compound	case	functional	remark	Bader charge on Co in the ground state [e]	final-state Bader charge of Co, including the core-hole charge [e]	Co local magnetic moment (spin part, ground state) [μ_B]	Co atomic spin moment (core-hole state) [μ_B]
bare Co(0001)	surface Co atom (bonded to 2 H and 9 Co; 0.1 Å above the adsorbate-free surface's top heavy atom) beside the adsorbed product of the step H2 → H* + H* (H2 dissociates at a bond to H), coverage 1.19 per nm²	r²SCAN on r²SCAN+rVV10 geometries	the product may have lower forms	0.15	0.02	1.77	0.37